DFT results

| Formula | Space group | Case | Functional | Remark | Result |
|---|---|---|---|---|---|
| AlN | P63mc | extrinsic SF on (0001), spacing between periodic images d = 52 Å | TASK on r2SCAN geometries | not checked against measurements | theoretical band gap narrowing 1.076 eV; valence band edge relative to the perfect crystal's 0.148 eV; conduction band edge relative to the perfect crystal's -0.928 eV |
| tetragonal ZrO2 | - | point defect Al_i, chemical potentials referenced to the elemental phases | HSE06 | a lower state may be missing; not checked against measurements | formation energy with Fermi level in mid gap -1.89 eV; most stable charge with Fermi level in mid gap 3 e; formation energy with Fermi level at valence band top (charge +3) -10.49 eV; formation energy with Fermi level at valence band top (charge +1) -0.41 eV |
| Cu | Fm-3m | substitutional-interstitial Ru-N pair (Ru on the Cu site), supercell, N_sites = 108 | r²SCAN | not checked against measurements; only an order of magnitude, with no vibrational entropy | log10 of the equilibrium pairing constant (the pairs' concentration over the product of the lone atoms', all per host atom, in dilute solution at 100 °C) 9.1; log10 of the equilibrium pairing constant (the pairs' concentration over the product of the lone atoms', all per host atom, in dilute solution at 400 °C) 5.4 |
| clean (001) surface of germanium with 2×1 periodicity | - | reaction B (adatom) + Ge (top layer) → B (top layer) + Ge (adatom) (incorporation of an adatom), periodic surface cell, 2.56 nm² | r2SCAN+rVV10 | - | mean length of the B atom's bonds to the host (as an adatom) 2.06 Å |
| an O vacancy near the interface of amorphous Al2O3 on amorphous In3GaZn2O8 | - | 6.8 Å into the amorphous In3GaZn2O8 from interface 1, at a site bonded to 1 Ga + 1 In + 2 Zn | TASK | one site in one model; a metastable level in HSE06; the glass itself may hold the carrier; includes a wider rearrangement of the stack; not converged with the cell's size; an unsure charge correction; a lower structure may be missing; the same calculation in HSE06 missed its lab check | transition level above valence band of amorphous In3GaZn2O8 (+2/+1) 1.22 eV |
| amorphous In-Ga-Zn oxide (In:Ga:Zn = 2:1:2) | - | In atom (bonded to 5 O; to 6 O without the defect; 2.44 Å from the defect) at an O vacancy (charge +2; the missing O was bonded to 2 In and 2 Zn; nearest metals In at 2.4 Å, Zn at 2.7 Å, In at 2.8 Å, Zn at 3.2 Å and In at 3.6 Å) | r²SCAN | not checked against measurements; a learned potential made the glass; includes a lasting rearrangement of the glass; without the cell's charged background, about 0.2 eV higher per unit of positive charge; with the core hole its sign may differ | initial-state In 1s binding-energy shift (relative to its element's mean in the defect-free film) 0.14 eV; initial-state In 1s binding-energy shift (relative to the same atom without the defect) 0.31 eV |
| In-Ga-Zn oxide (amorphous, 1:4:1 metal atomic ratio) | - | O atom (bonded to 1 In and 2 Ga; 3.02 Å from the defect) at an O vacancy holding one H (charge +1; as H on metal; the missing O was bonded to 1 In and 2 Ga; nearest metals Zn at 2.0 Å, In at 2.3 Å, Ga at 2.7 Å, Ga at 3.1 Å and Ga at 3.4 Å) | LAK on r2SCAN geometries | such values missed their lab check; a learned potential made the glass; includes a lasting rearrangement of the glass | quadrupole coupling C_Q of ¹⁷O 5.84 MHz |
| the gas-phase insertion NbCl5 + SiCl2 → Nb(SiCl3)Cl4 | - | - | r2SCAN-D4//ωB97X-D3(BJ) | the same calculation in ωB97M-V missed its lab check on transition metals' reaction enthalpies | reaction enthalpy at 298 K -138.4 kJ/mol |